Simulation summary

formula & system & theory & remark & log10(net TOF / s⁻¹) at 150 °C, without competing reactions & log10(net TOF / s⁻¹) at 250 °C, without competing reactions & log10(net TOF / s⁻¹) at 350 °C, without competing reactions \\
\hline
bare W(110) surface & reaction Hf(NMe2)4 → C8H23HfN4* + H* (by C-H scission; Hf(NMe2)4 = tetrakis(dimethylamido)hafnium) at a full inhibitor layer of (tert-butyl)(dimethylamino)dimethylsilane (bound by SiMe2(tBu)(NMe2) → SiC8H20N* + ½ H2; 2.0 per nm²), less one molecule per cell,, 1.48 nm² cell, gas at 10 Pa & transition-state theory on r2SCAN+rVV10 & not checked against measurements; an unconfirmed saddle; with estimated vibrations & 3.1 & 1.3 & 0.0 \\